Simulation summary

cubic LaPd<sub>3</sub>(100)/orthorhombic SrZrO<sub>3</sub>(010) Schottky contact by r2SCAN+rVV10 with HSE06 band edges (remark: this method failed a lab check: a barrier's change between two metals on one substrate) => Schottky barrier height for electrons 0.89 eV, Schottky barrier height for holes 4.41 eV
orthorhombic NiGe(001)/tetragonal Ca<sub>4</sub>As<sub>2</sub>O(101) junction by r2SCAN+rVV10 (remark: this method failed a lab check: work of separation) => interface separation energy 1.33 J/m²
rhombohedral ScAlCO(01-12) covered by cubic BaTe(100) by r2SCAN+rVV10 with HSE06 band edges => barrier height for holes going from BaTe to ScAlCO -1.34 eV, barrier height for electrons going from ScAlCO to BaTe -0.47 eV
V<sub>3</sub>Ge/GaAs(110) Schottky junction by r2SCAN with HSE06 band edges (remark: this method failed its lab check) => Schottky barrier height for electrons 0.52 eV, Schottky barrier height for holes 0.71 eV
VPt<sub>3</sub>/AlGaN<sub>2</sub>(0001) Schottky junction by r2SCAN with HSE06 band edges (remark: this method failed its lab check) => Schottky barrier height for electrons 1.52 eV, Schottky barrier height for holes 2.67 eV
HfZn<sub>2</sub>/α-Ga<sub>2</sub>O<sub>3</sub>(11-20) Schottky junction by r2SCAN => interface energy E<sub>int</sub> -3.91 J/m²
aluminum contact on germanium, Al(001) on Ge(001), with interstitial oxygen at the interface, 1.55×10¹⁴ per cm² by HSE06 (remark: an idealized interface; the same calculation in r2SCAN failed its lab check) => energy of an interstitial in bulk Ge relative to the main interface site 2.40 eV, interfacial interstitial energy relative to the main interface site 0.00 eV, substitutional site energy on the Al site at the interface, relative to the main interface site -0.07 eV, energy of an interstitial in bulk Al relative to the main interface site 0.03 eV
film of Ta(110) on SiC(110) (zinc blende structure) by r2SCAN+rVV10 with HSE06 band edges => Schottky barrier height for electrons 0.53 eV; vs lab value: Ta on SiC (4H): Schottky barrier for electrons = 1.1 eV (film, (0001) face, n-type, I-V)